Computed values

formula  space group  case  method  result
Mg3Zn4Se7  #160  As_{Se} (site 7 of 7), 1 in 21  HSE  unit cell dimension a 4.088 Å; c lattice constant 71.06 Å; average bond length at the dopant site (4 nearest neighbors) 2.615 Å; change in cell volume per atom 0.337 %
Ti2Ni3Si4  P-3m1  Zr substituting for Ti, 1 in 8  r²SCAN  unit cell dimension a 3.812 Å; c lattice constant 10.17 Å; average bond length at the dopant site (3 nearest neighbors) 2.477 Å; change in cell volume per atom 1.220 %
Ca3Zn8In3  #12  Ga_{In} (8-fold site), 1 in 6  r²SCAN  unit cell dimension a 13.85 Å; unit cell dimension b 9.751 Å; c lattice constant 4.361 Å; average bond length at the dopant site (8 nearest neighbors) 2.847 Å; change in cell volume per atom -1.465 %
BaIrAlO6  #149  -  r²SCAN  unit cell dimension a 5.094 Å; c lattice constant 5.683 Å; mass density 5.883 g/cm^3; average nearest-neighbor distance ⟨dNN⟩ 1.981 Å; shortest interatomic distance 1.890 Å